{"formula": "amorphous Sb52S48", "xc": "r2SCAN+rVV10", "remark": "a learned potential made the glass", "density [g/cm³]": 4.581, "Young's modulus [GPa]": 22.674, "mean coordination": 2.593, "mean bond length [Å]": 2.598, "formation energy [eV/atom]": -0.126}
{"formula": "amorphous Sb25As14Se61", "xc": "r2SCAN+rVV10", "remark": "a learned potential made the glass", "density [g/cm³]": 4.95}